When 2 ML of pseudomorphic Pd on Ru(0001) is calculated with r2SCAN+rVV10 (remark: the added element's arrangement is assumed), the WF is 5.35 eV.
When the oxygen recoil atom in HfO$_2$ (hafnium(IV) oxide) (monoclinic baddeleyite structure, axes a < b < c, β = 99°, bonded to 4 Hf, 192-atom cell at 0 K, kicked along [1 0.07 0.37], 61° from pointing at a bonded neighbour, on a line that passes 0.9 Å from the O atom 2.8 Å ahead) is calculated with r2SCAN molecular dynamics, the peak kinetic energy of any non-PKA atom (29.7 eV recoil) is 3.8 eV.
We ran LAK on r2SCAN geometries on an In atom (bonded to 6 O; 3.94 Å from the defect) at an O vacancy holding one H (charge +1; as H on metal; the missing O was bonded to 2 Ga and 1 Zn; nearest metals Ga at 1.8 Å, Zn at 2.1 Å, Ga at 2.3 Å, Zn at 2.9 Å and In at 3.2 Å) in a-InGaZnO (In:Ga:Zn = 2:1:2) (remark: such values missed their lab check, which had only other elements; a learned potential made the glass; the sign means little, as η is near 1) and found that its indium-115 quadrupolar coupling C_Q is -200 MHz.
When an O atom (neighbours Ga at 1.86 Å (which has 3 O), Ga at 1.89 Å (5 O), Zn at 1.93 Å (4 O); 2.48 Å from the defect) at an O vacancy (charge 0; the missing O was bonded to 2 Ga and 1 Zn; nearest metals Ga at 1.5 Å, Ga at 1.6 Å, Zn at 2.1 Å, Zn at 3.4 Å and Ga at 3.5 Å) in a-InGaZnO (In:Ga:Zn = 1:2:1) is calculated with HSE06 on r2SCAN geometries (remark: such values missed their lab check; a learned potential made the glass; the sign means little, as η is near 1), the ¹⁷O quadrupolar coupling constant C_Q is -5.60 MHz and the asymmetry parameter η of the electric field gradient tensor is 0.99.
When Cl on O's site in amorphous InGaZnO4 of low density (5.24 g/cm³) (at an O site originally bonded to Ga at 1.82 Å, In at 2.15 Å, In at 2.19 Å) is calculated with DFT (r2SCAN) (remark: a learned potential made the glass; not checked against measurements; one site in one model), the energy of the oxygen vacancy filling reaction with half a molecule of Cl$_2$ (defect charge 0 unfilled and +1 filled, Fermi level at the conduction band minimum, negative if favoured) is -2.92 eV and the energy of the oxygen vacancy filling reaction with half a molecule of Cl$_2$ (defect charge +2 unfilled and +1 filled, Fermi level at the conduction band minimum, negative if favoured) is -3.42 eV.
When a $\mathrm{C_{O}}$-$\mathrm{P_{Si}}$ pair in α-quartz silicon(IV) oxide in P3$_2$21, #154 (charge +1, C1 symmetry, atom: the defect's C, with 1 P and 1 Si as neighbours) is calculated with DFT (r2SCAN), the single-atom spring constant k$_{max}$ along the stiffest direction with all other atoms clamped is 46.1 eV/Å², the self-force constant along the middle principal axis with the rest of the lattice frozen is 8.83 eV/Å² and the on-site IFC (softest axis, other atoms fixed) is 4.58 eV/Å².
When lone aluminum adatom on suspended monolayer 1H-WSe$_2$ with a tungsten monovacancy (binding site reached from above the sheet) is calculated with r2SCAN+rVV10, the atoms-in-molecules (AIM) charge on Al is 2.27 e, the μ_Al (Hirshfeld) is 0.08 Bohr magnetons, the spin moment of the whole cell (N↑ − N↓) is 3 Bohr magnetons and the d$_{min}$(Al–Se) is 2.54 Å.
When an N atom (bonded to 3 C, and to Ti of the surface) of intact adsorbed NMe3 on pristine (001) facet of C54-type TiSi$_2$ (at a coverage of 0.64/nm²) is calculated with RPBE ΔSCF on r2SCAN+rVV10 geometries (remark: not checked against measurements; the thin slab distorts; the surface is metastable, as it has a lower form), the core-level N 1s binding-energy shift (relative to N bonded to 3 C in gaseous NMe3, after adding the adsorbate-free surface's work function) is -0.34 eV.
When the reaction Al(C2H5)3Cl* + ScCp2* → Sc(C2H5)Cp2* + Al(C2H5)2Cl* on Al/Sc-terminated Al3Sc(111) is calculated with harmonic transition-state theory on rev-vdW-DF2 (remark: this method missed its lab check on barriers; close to its periodic image, so may depend on the cell's size; only an estimate, as no saddle converged), the log10 of the forward rate constant in s⁻¹ at 200 °C, per site at unit coverages is 3.7, the log10 of the forward rate constant in s⁻¹ at 300 °C, per site at unit coverages is 4.8, the log10 of the forward rate constant in s⁻¹ at 400 °C, per site at unit coverages is 5.6 and the log10 of the backward rate constant in site⁻¹ s⁻¹ at 300 °C and unit coverages is 3.8.
We ran r2SCAN+rVV10 on Na in place of Ba at the 180° domain wall on (100) in tetragonal BaTiO3 (with a and b clamped to SrTiO3, charge -1, defect at (0, 0, 0) of the non-polar parent's cell, one defect per 65 Å² of wall, wall moving held flat) (remark: not checked against measurements; the defect partly reverses its neighbours; uncorrected for its images' field, which can attract the wall) and found that its domain-wall step barrier through the defect, easier direction is 0.326 eV, its activation energy for the domain wall to step through the defect (harder direction) is 0.373 eV, its overall activation energy for the domain wall to cross the defect, easier direction is 0.374 eV and its highest overall energy barrier for domain-wall motion past the defect in the harder direction is 0.375 eV.
We ran hybrid DFT (HSE06) on hydrogen interstitial close to the amorphous HfO$_2$/amorphous InGaZn$_4$O$_7$ interface (amorphous InGaZn$_4$O$_7$ layer, 6.4 Å away from interface 2, bonded to 1 oxygen when the charge is +1 and to 1 gallium when it is -1) (remark: one site in one model; one charge is only metastable; this method missed its lab check; includes rebonding) and found that its mass-weighted distortion ΔQ (+1/0) is 17.3 amu^½ Å.
When the gas-phase ion-pair formation e⁻ + AlH(NEtMe2) → Al(NEtMe2)⁺ + H⁻ + e⁻ is calculated with r2SCAN-D4//ωB97X-D3(BJ) (remark: not checked against measurements), the thermochemical threshold at 0 K is 7.06 eV.
When dissociative electron attachment to gas-phase ClNO yielding O⁻ and NCl is calculated with ωB97M-V//ωB97X-D3(BJ) (remark: not checked against measurements), the thermochemical threshold at 0 K is 3.80 eV.
We ran r2SCAN+rVV10 on a surface O atom (bonded to 3 Mo, and to Ga of the adsorbate; 0.2 Å above the adsorbate-free surface's top heavy atom; one of 2 alike) beside reacted GaMe3 (split into C2H6Ga (on O) and CH3 (on Mo)) on 0.5 ML O(3-fold hollow)/Mo(110)-(2×1) (at a coverage of 0.89/nm²) (remark: other products may be lower) and found that its smallest bonded O–Mo distance is 2.08 Å, its maximum O–Mo bond length is 2.18 Å and its O–Ga bond length to the adsorbate is 2.02 Å.
We ran r2SCAN+rVV10//rev-vdW-DF2 on the reaction Ir(C2H4)2(Cp)* + H* → Ir(C2H4)2* + CpH* on Al/Ir-terminated IrAl(110) (remark: this method puts whole depositions too far uphill) and found that its reaction energy with each species adsorbed separately is -2.41 eV.
When a free pair of neutral boron and technetium atoms (lowest-energy state found, with respect to the isolated atoms) is calculated with scalar-relativistic Hartree-Fock (remark: not checked against measurements), the two-body interaction energy at 0.4 Å separation is 875.1 eV, the two-body interaction energy at 0.45 Å separation is 631.9 eV, the two-body interaction energy at 0.5 Å separation is 468.1 eV, the two-body interaction energy at 0.6 Å separation is 271.5 eV, the two-body interaction energy at 0.7 Å separation is 161.8 eV and the two-body interaction energy at 0.8 Å separation is 96.55 eV.
When V_O point defect at the 180° DW on (110) in o-Hf$_{0.5}$Zr$_{0.5}$O$_2$ (Pca2_1) (with the tetragonal pattern reversed and the polar layers in register, cations ordered in planes that alternate along c, charge +2, defect at (0.25, 0.25, 0.25) of the non-polar parent's cell, 4-fold O site, one defect per 74 Å² of wall) is calculated with r2SCAN on r2SCAN+rVV10 geometries (remark: not checked against measurements; uncorrected for its images' field, which can attract the wall), the binding energy of the defect to the domain wall, positive for attraction is 0.051 eV and the absolute energy difference between the two domains is 0.169 eV.
We ran DFT-LDA on Hf-substituted perovskite SrTiO$_3$ (1 Hf on Ti sites per 4 formula units) (pseudomorphic (001) layer, equibiaxial strain +3%, crystal symmetry P2, pseudocubic axis convention a ≤ b) (remark: the same calculation in r2SCAN+rVV10 missed its lab check; for one orientation of the dopants; the cell is polar, so this may be a frozen ferroelectric's response; its symmetry isn't settled; r2SCAN+rVV10 missed a lab check of how strain shifts anatase's soft mode; omits the quantum motion that keeps real SrTiO3 non-polar) and found that its frequency of the a-polarised soft phonon is 70 cm⁻¹, its soft-mode frequency ω$_s$ in the b direction is 70 cm⁻¹, its wavenumber of the soft transverse optical phonon polarised along c is 21 cm⁻¹, its fractional soft-mode contribution to ε$_{ion}$ along a is 0.11, its proportion of the ionic dielectric response along b arising from the soft phonon is 0.11 and its soft-mode fraction of the ionic dielectric constant along c is 0.52.
We ran PBEsol (partly with r2SCAN force constants) + T-matrix and Boltzmann transport on $\mathrm{Mg_{Ge}}$ in Ge (germanium) (q = -2, no scattering by free electrons or holes) (remark: the same calculation in r2SCAN missed its lab check on dopants that give free carriers; the host's gap nearly or wholly closes in this functional; sensitive to a small gap between the defect's levels) and found that its critical defect density n$_c$ for a 10% loss of lattice thermal conductivity (LTC) at 300 K is 6.6e+18 cm⁻³ and its critical defect density n$_c$ for a 50% loss of lattice thermal conductivity (LTC) at 300 K is 1.5e+20 cm⁻³.
We ran hybrid DFT (HSE06) on a Ga dangling bond (backed by three N) with Si in place of the Ga near the interface of SiO2 on the polar faces of GaN (depth 0.7 Å in the GaN, Ga-polar (0001) face against SiO$_2$, interface 1) (remark: one site in one model) and found that its total spin magnetisation in charge state +2 is 0.00 Bohr magnetons, its length of the shortest bond formed by the Si atom, with N, charge state +2 is 1.677 Å and its IAO partial charge on Si (charge state +2) is 1.51 e.
When the etch step (*Si)Ge(OH)3 + HF(g) → *SiH + GeF(OH)3(g) (HF breaking the last Ge-Si back bond) on H-terminated Si(111) (one H per surface Si atom) (1.15 nm² surface cell) is calculated with rev-vdW-DF2//r2SCAN+rVV10 (remark: not checked against measurements), the initial-state adsorption energy E$_{ad}$ (negative for binding) is -0.58 eV, the E(separated products) − E(separated reactants) is 0.09 eV, the reaction energy from separated reactants to adsorbed products is -0.16 eV and the desorption energy E$_{des}$ of the volatile product is 0.25 eV.
When a Si dangling bond (backed by two Si and one O) near the interface of HfO2/SiO2 on Si(001) (model 2) (0.5 Å into the Si from interface 1, the upper (001) face of Si against SiO2, total charge +1, reaction: Si-H + H on an anion → bare Si + H2) is calculated with HISS + transition-state theory with a kT/h prefactor (remark: one path at one site in one model; the same calculation in HSE06 missed its lab check), the log10 of the ZPE-corrected reverse rate constant in s⁻¹ at 125 °C is 2.1 and the log10 of the ZPE-corrected reverse rate constant in s⁻¹ at 400 °C is 6.8.
We ran B2GP-PLYP-D3(BJ)//ωB97X-D3(BJ) on the gas-phase ion-pair formation e⁻ + SiCl2(C2H4) → SiCl2⁻ + C2H4⁺ + e⁻ (remark: not checked against measurements) and found that its thermochemical threshold at 0 K is 10.05 eV.
We ran scalar-relativistic CCSD(T) on a free pair of neutral potassium and ruthenium atoms (lowest state identified, atoms colliding head-on, vs. initial relative kinetic energy) (remark: not checked against measurements; less sure, as one determinant describes the pair poorly) and found that its apsis of the collision at 3 eV is 1.784 Å.